Simulation summary

When a lone Fe adatom at a square-microfaceted A step on Ru(0001) is calculated with PBEsol (remark: the same calculation in r2SCAN+rVV10 missed its lab check on barriers), the upper-terrace diffusion barrier (hopping) is 0.298 eV, the diffusion barrier for hopping along the lower step edge is 0.791 eV, the activation energy for hopping down over the step edge, starting at the upper edge is 0.663 eV, the step-edge (Ehrlich–Schwoebel) barrier for interlayer hopping, descent saddle minus terrace saddle is 0.586 eV, the energy barrier for an adatom at the upper step edge to descend by exchange with a step-edge atom is 0.638 eV and the additional step-edge barrier for exchange descent, taken as descent saddle energy minus terrace saddle energy is 0.561 eV.